Mo3V (Fm-3m, No. 225), Cr substitutional on vanadium, 1 out of 8 / PBEsol / substitution energy E_sub: 0.57 eV
Co3Hf2NiSi4 (P-4m2, No. 115) / PBEsol / lattice constant a: 3.691 Å / length of lattice vector c: 9.573 Å